Calculations on a surface Co atom (bonded to 7 Si, and to Si of the adsorbate; 0.4 Å below the adsorbate-free surface's top heavy atom) beside reacted SiH3(NiPr2) (split into C6H16NSi (on Co and Si) and H (on Co and Si)) on adsorbate-free (111) surface of CoSi2 with Si/Co/Si as its top three atomic layers (coverage 0.91 per nm²) with r2SCAN on r2SCAN+rVV10 geometries (remark: other products may be lower) yield a Bader charge of Co (ground state) of -1.08 e and a Bader charge of Co (with the core hole, counting its charge) of -0.79 e.
Calculations on a surface Co atom (bonded to 9 Co, and to C of the adsorbate; level with the adsorbate-free surface's top heavy atom; one of 3 alike) beside reacted SiMe3Cl (split into C2H6Si (on Co), CH3 (on Co) and Cl (on Co)) on bare Co(0001) surface (coverage 1.19 per nm²) with r2SCAN on r2SCAN+rVV10 geometries (remark: other products may be lower) yield a Bader charge of Co (ground state) of 0.12 e, a Bader charge of Co (with the core hole, counting its charge) of -0.01 e, a local spin moment of Co (ground state) of 1.81 μB and a local spin moment of Co (with the core hole) of 0.49 μB.